{"compound": "Pd₂MgLiSb₂", "space_group": "I4̄2d, #122", "method": "r2SCAN", "energy width ΔE of the transparent range above the lowest plasmon resonance [eV]": 0.00, "hyperbolic bandwidth [eV]": 0.00, "chroma C*": 71, "L* colour parameter": 87, "CIELAB red–green component": -2, "b*": 71}
{"compound": "Pd3Cd", "space_group": "I4/mmm", "method": "r2SCAN", "formation energy [eV/atom]": -0.3}
{"compound": "Tl₂AcRa", "space_group": "P4/mmm, #123", "method": "r2SCAN", "net magnetization [μB/atom]": 0.0}
{"compound": "Cu₂NaKF₆", "space_group": "P2/m, #10", "method": "r2SCAN", "atomic volume [A^3/atom]": 13}
{"compound": "Cs2CuSbCl6", "space_group": "Fm-3m", "method": "an independent-particle absorption spectrum (r²SCAN+rVV10, shifted to HSE06's gap)", "theoretical maximum solar cell efficiency for a film 100 nm thick [%]": 3.4, "Δn at 589 nm": 0.000, "refractive index at 589 nm": 2.52, "calculated absorption onset relative to the band gap [eV]": 1.17}
{"compound": "YRh", "space_group": "Pnma", "method": "r2SCAN", "net magnetization [μB/atom]": 0.0}
{"compound": "Cu₃CsO₂", "space_group": "P3̄m1, #164", "method": "HSE06", "calculated minimum vertical gap between the valence and conduction bands [eV]": 3.00}
{"compound": "Cd₄Sr", "space_group": "I4/mmm, #139", "method": "PBEsol", "net magnetization [μB/atom]": 0.0}